Tl2FrCl3 (space group I4/mmm, no. 139) by PET-MAD-S 1.6 (machine-learned potential) (remark: without LO-TO splitting) → highest zone-center phonon 135 cm⁻¹
Pt8Co (space group I4/mmm, no. 139) by EAM (force field) (remark: without LO-TO splitting) → highest zone-center phonon 194 cm⁻¹
Al2Cu4Sr3 (space group C2/m, no. 12) by PBEsol (remark: without LO-TO splitting) → highest zone-center phonon 312 cm⁻¹
Ni5Fe (space group Cmmm, no. 65) by MEAM (force field) (remark: without LO-TO splitting) → highest zone-center phonon 309 cm⁻¹
PtPd3Ag2 (space group P21/m) by PBEsol (remark: without LO-TO splitting) → highest zone-center phonon 212 cm⁻¹
ZnSnTe2 (space group P6_3mc, no. 186) by rVV10 (remark: without LO-TO splitting) → highest zone-center phonon 187 cm⁻¹
KRbCl2 (space group Fm-3m, no. 225) by PET-OMAD-S+D3(BJ) (machine-learned potential) (remark: without LO-TO splitting) → highest zone-center phonon 147 cm⁻¹
Au2GaSb (space group I-42d) by PBEsol (remark: without LO-TO splitting) → highest zone-center phonon 218 cm⁻¹
Bi5SbSe2Te7 (space group Cm) by PET-OMat-S+D3(BJ) (machine-learned potential) (remark: without LO-TO splitting) → highest zone-center phonon 155 cm⁻¹
InNa4Br5 (space group I4/m, no. 87) by PBEsol (remark: without LO-TO splitting) → highest zone-center phonon 168 cm⁻¹
InAu4Pd (space group C2/m, no. 12) by PET-MAD-S 1.6 (machine-learned potential) (remark: without LO-TO splitting) → highest zone-center phonon 144 cm⁻¹
Au4Ag3Al (space group P4/mmm) by EAM (force field) (remark: doubtful: it relaxed to a cell whose proportions differ from the given one's by over 8%; without LO-TO splitting) → highest zone-center phonon 233 cm⁻¹
Co2VMg (space group P4/mmm, no. 123) by PET-OMat-S (machine-learned potential) (remark: without LO-TO splitting) → highest zone-center phonon 297 cm⁻¹
Pt12W (space group Im-3, no. 204) by PBEsol (remark: without LO-TO splitting) → highest zone-center phonon 194 cm⁻¹
Mg2In5Bi (space group Pbam) by PBEsol (remark: without LO-TO splitting) → highest zone-center phonon 164 cm⁻¹
In2BPAs2 (space group Imm2, no. 44) by PBEsol (remark: without LO-TO splitting) → highest zone-center phonon 548 cm⁻¹
AgYS2 (space group P2/m, no. 10) by PBEsol (remark: without LO-TO splitting) → highest zone-center phonon 316 cm⁻¹
Ag2CaSr (space group P4/mmm, no. 123) by PET-MAD-S 1.6 (machine-learned potential) (remark: without LO-TO splitting) → highest zone-center phonon 175 cm⁻¹
Ti3AuAl2 (space group P4/mmm) by PBEsol (remark: without LO-TO splitting) → highest zone-center phonon 321 cm⁻¹
CdPb4STe4 (space group R-3m, no. 166) by PET-OMAD-S (machine-learned potential) (remark: without LO-TO splitting) → highest zone-center phonon 177 cm⁻¹
Ca4SrS5 (space group C2/m, no. 12) by PET-MAD-S 1.6 (machine-learned potential) (remark: without LO-TO splitting) → highest zone-center phonon 284 cm⁻¹
Au3In4Bi3 (space group P3m1) by PET-MAD-S 1.6 (machine-learned potential) (remark: without LO-TO splitting) → highest zone-center phonon 136 cm⁻¹
Nb3Cu2 (space group I4/mmm) by PET-MAD-S 1.6 (machine-learned potential) (remark: without LO-TO splitting) → highest zone-center phonon 226 cm⁻¹
Pb7S3Se4 (space group C2/m, no. 12) by PBEsol (remark: without LO-TO splitting) → highest zone-center phonon 209 cm⁻¹